Computed values

Task: estimate the HSE06 result for a zinc-site vacancy complexed with an oxygen-site vacancy in wurtzite zinc monoxide (charge +2, spin 1, about Cs symmetry, nucleus: O with 4 Zn at 1.95 to 1.98 Å, 3.04 Å from the atom with the most spin, mean of 2 alike, the higher in isotropic coupling's size of 2 such).
Answer: integrated p spin density inside the atomic PAW sphere 0.029 electrons

Q: What does HSE06 give for an oxygen interstitial complexed with an oxygen interstitial in α-quartz silicon(IV) oxide (space group P3221) (charge +1, spin 1/2, about C2 symmetry, nucleus: O with 2 Si at 1.62 to 1.63 Å, 2.57 Å from the atom with the most spin, mean of 2 alike)?
A: The integrated p spin density inside the atomic PAW sphere is 0.010 electrons.

Task: estimate the HSE06 result for hydrogen in an interstitial position complexed with a carbon-for-oxygen substitution in α-aluminium oxide (charge 0, spin 1/2, about C1 symmetry, nucleus: O with 4 Al at 1.86 to 1.99 Å, 2.72 Å from the atom with the most spin).
Answer: integrated p spin density inside the atomic PAW sphere 0.027 electrons

Task: estimate the HSE06 result for a nitrogen-site vacancy complexed with a titanium-for-silicon substitution in beta-trisilicon tetranitride (charge -2, spin 1/2, on the N site with 3 Si at a mean 1.74 Å, about Cs symmetry, nucleus: N with 2 Si at 1.67 Å and 1 Ti at 2.01 Å, 2.01 Å from the atom with the most spin, mean of 2 alike).
Answer: integrated p spin density inside the atomic PAW sphere -0.005 electrons